Calculated properties

tetragonal Rh4PdAl5 (space group P4/mmm, No. 123); SevenNet-0 (machine-learned potential); shear modulus (VRH average): 44.06 GPa; modulus of elasticity (Hill average): 122.8 GPa; elastic stiffness constant C11: 231.3 GPa; elastic stiffness constant C12: 172.4 GPa; elastic stiffness constant C13: 172.1 GPa; elastic stiffness constant C33: 228.2 GPa